With r²SCAN+rVV10, we obtain for a gain peak (mostly the Si-H stretch of SiH bonded to two Cl and Ge) in the infrared difference spectrum (after less before, reacting groups only, field normal to the surface, 20 cm-1 line width) of the step SiH2Cl2(g) → SiHCl2* + H* (at neighbouring atoms of two dimers in one row (bare Ge and bare Ge)) on clean, 2×1-reconstructed (001) face of silicon (in-plane cell area of 2.4 nm²) (remark: not checked against measurements; this method's intensities are noisy on Si and Ge, and weak ones by twofold or more; the product may have lower forms) a gain in integrated IR intensity per cell, taken as that of one line of matching height of 12 km/mol.
With r²SCAN+rVV10, we obtain for a gain peak (mostly the rock of CH3 bonded to N; the higher in wavenumber of 2 such) in the infrared difference spectrum (after less before, reacting groups only, field normal to the surface, 20 cm-1 line width) of the step O-H* + SiMe3(NMe2) → O-SiMe2(NMe2)* + CH4 on a-SiO2 (4.1 OH/nm²) (in-plane cell area of 1.5 nm²) (remark: not checked against measurements; one small patch, and a learned potential made the glass; noisy force constants; the product may have lower forms) a gain in integrated IR intensity per cell, taken as that of one line of matching height of 54 km/mol.
With r²SCAN+rVV10, we obtain for a gain peak (mostly the bend of NH bonded to two Si) in the infrared difference spectrum (after less before, reacting groups only, field normal to the surface, 20 cm-1 line width) of the step N-H* + MoCl5 → N-MoCl4* + HCl on β-Si3N4(0001) with 6.0 NH2 and 6.0 NH per nm² (1.5 nm² cell) (remark: not checked against measurements; the product may have lower forms) a gain in integrated IR intensity per cell, taken as that of one line of matching height of 20 km/mol.
With r²SCAN+rVV10, we obtain for a gain peak (mostly the O-H stretch of hydrogen-bonded OH bonded to two Al) in the infrared difference spectrum (after less before, reacting groups only, field normal to the surface, 20 cm-1 line width) of the step O-H* + SiMe3(NMe2) → O-SiMe3* + HNMe2 on hydroxyl-covered (0001) face of alpha-Al2O3 with 15.3 bridged OH groups/nm² (in-plane cell area of 1.4 nm²) (remark: not checked against measurements; the product may have lower forms) a gain in integrated IR intensity per cell, taken as that of one line of matching height of 1.1 km/mol.
Calculations on a gain peak (mostly the antisymmetric C-H stretch of CH3 bonded to O) in the infrared difference spectrum (after less before, reacting groups only, field normal to the surface, 20 cm-1 line width) of the step O-H* + Hf(OMe)4 → O-Hf(OMe)3* + MeOH on hydroxylated monoclinic HfO2(-111) with terminal and bridging OH densities of 2.3 and 2.3 nm⁻² respectively (in-plane cell area of 1.3 nm²) with r²SCAN+rVV10 (remark: not checked against measurements; the product may have lower forms) yield a gain in integrated IR intensity per cell, taken as that of one line of matching height of 13 km/mol.
Calculations on a gain peak (mostly the N-H stretch of hydrogen-bonded NH bonded to Al and Hf) in the infrared difference spectrum (after less before, reacting groups only, field normal to the surface, 20 cm-1 line width) of the step N-H* + HfCl4 → N-HfCl3* + HCl on AlN(10-10), with one NH2 on each top Al and one H on each top N (0.9 nm² cell) with r²SCAN+rVV10 (remark: not checked against measurements; noisy force constants; the product may have lower forms) yield a gain in integrated IR intensity per cell, taken as that of one line of matching height of 13 km/mol.
Calculations on a gain peak (mostly the antisymmetric deformation of CH3 bonded to C) in the infrared difference spectrum (after less before, reacting groups only, field normal to the surface, 20 cm-1 line width) of the step EtSH → SEt* + H* (EtSH dissociates at a bond to H) on bare Cu(111) (0.9 nm² cell) with r²SCAN+rVV10 (remark: not checked against measurements; the product may have lower forms) yield a gain in integrated IR intensity per cell, taken as that of one line of matching height of 7.3 km/mol.
With r²SCAN+rVV10, we obtain for a gain peak (mostly the symmetric C-H stretch of CH3 bonded to N) in the infrared difference spectrum (after less before, reacting groups only, field normal to the surface, 20 cm-1 line width) of the step Hf(NMe2)4 → Hf(NMe2)3* + NMe2* on bare Ru(0001) surface (in-plane cell area of 1.0 nm²) (remark: not checked against measurements; the product may have lower forms) a gain in integrated IR intensity per cell, taken as that of one line of matching height of 26 km/mol.
Calculations on a gain peak (mostly the Ge-H stretch of GeH bonded to three Ge) in the infrared difference spectrum (after less before, reacting groups only, field normal to the surface, 20 cm-1 line width) of the step Si2H6(g) → Si2H5* + H* (at two bonded surface atoms (bare Ge and bare Ge)) on (110)-oriented germanium with hydrogen surface termination outside the reaction site (in-plane cell area of 1.4 nm²) with r²SCAN+rVV10 (remark: not checked against measurements; this method's intensities are noisy on Si and Ge, and weak ones by twofold or more; the product may have lower forms) yield a gain in integrated IR intensity per cell, taken as that of one line of matching height of 27 km/mol.
With r²SCAN+rVV10, we obtain for a gain peak (mostly the umbrella of CH3 bonded to C; the lower in wavenumber of 2 such) in the infrared difference spectrum (after less before, reacting groups only, field normal to the surface, 20 cm-1 line width) of the step AsH2C(CH3)3(g) → AsHC(CH3)3* + H* (at two bonded surface atoms (bare Al and bare As)) on clean AlAs(110) (in-plane cell area of 1.4 nm²) (remark: not checked against measurements; the product may have lower forms) a gain in integrated IR intensity per cell, taken as that of one line of matching height of 2.0 km/mol.
Calculations on a gain peak (mostly the umbrella of CH3 bonded to Si) in the infrared difference spectrum (after less before, reacting groups only, field normal to the surface, 20 cm-1 line width) of the step O-H* + SiMe3(NMe2) → O-SiMe3* + HNMe2 on hydroxylated monoclinic ZrO2(-111) (bridging OH density 4.5 nm⁻²) (in-plane cell area of 1.3 nm²) with r²SCAN+rVV10 (remark: not checked against measurements; the product may have lower forms) yield a gain in integrated IR intensity per cell, taken as that of one line of matching height of 16 km/mol.